compound & symmetry & theory & arithmetic mean of the Voigt and Reuss shear moduli [GPa] & VRH-averaged elastic modulus E [GPa] & elastic stiffness constant C$_{11}$ [GPa] & elastic stiffness constant C$_{12}$ [GPa] & elastic stiffness constant C$_{13}$ [GPa] & elastic stiffness constant C$_{33}$ [GPa] \\
\hline
AgZn2BO4 & I-42m & SevenNet-0 (machine-learned potential) & 43.56 & 118.5 & 218.6 & 137.2 & 120.1 & 140.9 \\